{"compound": "V_O near the nitrided SiO₂/polar-face 4H-SiC interface", "system": "nitrided SiO₂/4H-SiC(0001) interface 1 (Si face), 4.6 Å into the a-SiO₂, site coordinated by 2 Si", "method": "DFT-HSE06", "remark": "one site in one model; one charge is only metastable; this method missed its lab check; includes rebonding", "vertical level above valence band of 4H-SiC (charge +1 to 0) [eV]": 3.01, "relaxation energy after the vertical transition (charge +1 to 0) [eV]": 3.50, "mass-weighted displacement ΔQ between the charge states (+1/0) [amu^½ Å]": 12.2}